Simulation summary

1. MoSi2 (molybdenum disilicide) [I4/mmm, #139], slip by 1/2[1-11] on the (110) plane, d = 2.26 Å between the atomic planes on either side of the cut: PBEsol on r2SCAN geometries (remark: not checked against measurements) unstable stacking energy, atoms relaxed only perpendicular to the fault plane 2384 mJ/m²
2. GaP (gallium phosphide) [F-43m, #216], slip by 1/6[11-2] on the (111) plane, slip between the narrowly spaced planes (glide set), 2×10²⁰ valence-band holes per cubic centimetre: DFT-r2SCAN (remark: not checked against measurements) unstable stacking energy, atoms relaxed only perpendicular to the fault plane 1360 mJ/m², u_max/u_slip on the γ-line, with relaxation only perpendicular to the slip plane 0.5, peak restoring shear stress from the GSFE curve, normal-only relaxation 19.70 GPa, GSFE at full slip (normal relaxation only) 45.8 mJ/m²
3. Al2O3 (alumina) [R-3c, #167], slip by 1/3[11-20] on the (0001) plane, d = 0.48 Å between the atomic planes on either side of the cut: HSE06 on r2SCAN geometries (remark: not checked against measurements) unstable stacking energy, atoms relaxed only perpendicular to the fault plane 3853 mJ/m²
4. InP [F-43m], slip by 1/6[11-2] on (111), in the glide set, under 2% tensile biaxial strain in the plane: DFT-r2SCAN (remark: not checked against measurements) unstable stacking energy, atoms relaxed only perpendicular to the fault plane 1020 mJ/m², u_max/u_slip on the γ-line, with relaxation only perpendicular to the slip plane 0.5, peak restoring shear stress from the GSFE curve, normal-only relaxation 13.49 GPa, GSFE at full slip (normal relaxation only) 26.1 mJ/m²
5. ZnS (zinc sulfide) [F-43m, #216], slip by 1/2[1-10] on the (111) plane, shuffle set, n = 2×10²⁰ cm⁻³: PBEsol on r2SCAN geometries (remark: not checked against measurements) unstable stacking energy, atoms relaxed only perpendicular to the fault plane 917 mJ/m²
6. InSb (indium antimonide) [F-43m, #216], slip by 1/6[11-2] on the (111) plane, glide set, 3% compressive strain normal to the slip plane, including the work done against the constant normal stress: LDA on r2SCAN geometries (remark: not checked against measurements) unstable stacking energy, atoms relaxed only perpendicular to the fault plane 1049 mJ/m², GSFE at full slip (normal relaxation only) 43.2 mJ/m²
7. Au (gold) [Fm-3m, #225], slip by 1/2[1-10] on the (110) plane: DFT-r2SCAN (remark: not checked against measurements) unstable stacking energy, atoms relaxed only perpendicular to the fault plane 288 mJ/m², u_max/u_slip on the γ-line, with relaxation only perpendicular to the slip plane 0.5, peak restoring shear stress from the GSFE curve, normal-only relaxation 3.33 GPa
8. GaAs (gallium arsenide) [F-43m, #216], slip by 1/2[1-10] on the (111) plane, slip between the widely spaced atomic planes (shuffle): LDA on r2SCAN geometries (remark: not checked against measurements) unstable stacking energy, atoms relaxed only perpendicular to the fault plane 1202 mJ/m²
9. HfN [Fm-3m], slip by 1/2[1-10] on (110), under 2% tensile biaxial strain in the plane: LDA on r2SCAN geometries (remark: not checked against measurements) unstable stacking energy, atoms relaxed only perpendicular to the fault plane 1499 mJ/m²
10. SiC (silicon carbide) [F-43m, #216], slip by 1/2[110] on the (001) plane, d = 1.09 Å between the atomic planes on either side of the cut: HSE06 on r2SCAN geometries (remark: not checked against measurements; the cell has little or no gap) unstable stacking energy, atoms relaxed only perpendicular to the fault plane 7872 mJ/m²
11. NbAs (niobium arsenide) [I41md, #109], slip on (112) with slip vector [1-10], d = 1.89 Å between the atomic planes on either side of the cut: LDA on r2SCAN geometries (remark: not checked against measurements) unstable stacking energy, atoms relaxed only perpendicular to the fault plane 2518 mJ/m²
12. Al [Fm-3m], slip by 1/2[1-10] on (111): LDA on r2SCAN geometries (remark: not checked against measurements) γus (normal and lateral relaxation) 171 mJ/m²
13. GaN (gallium nitride) [F-43m, #216], slip by 1/2[1-10] on the (111) plane, glide set: LDA on r2SCAN geometries (remark: not checked against measurements) γus (normal and lateral relaxation) 1894 mJ/m²
14. AlN [P63mc], slip by 1/3[1-100] on (0001), in the glide set, under 2% tensile biaxial strain in the plane: DFT-r2SCAN (remark: not checked against measurements) unstable stacking energy, atoms relaxed only perpendicular to the fault plane 2259 mJ/m², u_max/u_slip on the γ-line, with relaxation only perpendicular to the slip plane 0.5, peak restoring shear stress from the GSFE curve, normal-only relaxation 38.25 GPa, GSFE at full slip (normal relaxation only) 271 mJ/m²
15. Mo (molybdenum) [Im-3m, #229], slip by 1/2[1-11] on the (110) plane, 2% in-plane biaxial compression: DFT-r2SCAN (remark: not checked against measurements) unstable stacking energy, atoms relaxed only perpendicular to the fault plane 1481 mJ/m², u_max/u_slip on the γ-line, with relaxation only perpendicular to the slip plane 0.5, peak restoring shear stress from the GSFE curve, normal-only relaxation 18.29 GPa
16. GaSb (gallium antimonide) [F-43m, #216], slip by 1/2[1-10] on the (111) plane, shuffle set, free-hole concentration of 10×10²⁰ cm⁻³: LDA on r2SCAN geometries (remark: not checked against measurements) unstable stacking energy, atoms relaxed only perpendicular to the fault plane 905 mJ/m²
17. Zn (zinc) [P63/mmc, #194], slip by 1/3[-12-10] on the (10-11) plane: RPBE on r2SCAN geometries (remark: not checked against measurements) γus (normal and lateral relaxation) 354 mJ/m²
18. Ti (titanium) [P63/mmc, #194], slip by 1/3[-12-10] on the (10-10) plane: LDA on r2SCAN geometries (remark: not checked against measurements) unstable stacking energy, atoms relaxed only perpendicular to the fault plane 234 mJ/m²
19. PdSi (palladium monosilicide) [Pnma, #62], slip on (001) with slip vector [010], spacing of the two atomic layers either side of the cut: 0.88 Å, lattice constants in the order b < a < c: RPBE on r2SCAN geometries (remark: not checked against measurements) γus (normal and lateral relaxation) 1062 mJ/m²
20. WSi2 (tungsten disilicide) [I4/mmm, #139], slip on (011) with slip vector [100], d = 0.98 Å between the atomic planes on either side of the cut: PBEsol on r2SCAN geometries (remark: not checked against measurements) unstable stacking energy, atoms relaxed only perpendicular to the fault plane 2174 mJ/m²
21. CoAl [Pm-3m], slip by 1/2[1-11] on (110), under 2% tensile biaxial strain in the plane: DFT-r2SCAN (remark: not checked against measurements; the energy rises all the way to the end) γus (normal and lateral relaxation) 1500 mJ/m², normalized displacement at the GSFE curve maximum, with sideways relaxation also allowed 1
22. InAs [F-43m], slip by 1/2[1-10] on (111), in the shuffle set, under 2% compressive biaxial strain in the plane: DFT-r2SCAN (remark: not checked against measurements) γus (normal and lateral relaxation) 724 mJ/m², normalized displacement at the GSFE curve maximum, with sideways relaxation also allowed 0.5
23. ZrN [Fm-3m], slip by 1/6[-1-12] on (111): LDA on r2SCAN geometries (remark: not checked against measurements) unstable stacking energy, atoms relaxed only perpendicular to the fault plane 1695 mJ/m², GSFE at full slip (normal relaxation only) 1210 mJ/m²
24. NiSi [Pnma], slip by [100] on (010), between atomic planes 1.67 Å apart, axes b < a < c: DFT-r2SCAN (remark: not checked against measurements) unstable stacking energy, atoms relaxed only perpendicular to the fault plane 1830 mJ/m², u_max/u_slip on the γ-line, with relaxation only perpendicular to the slip plane 0.73, peak restoring shear stress from the GSFE curve, normal-only relaxation 21.68 GPa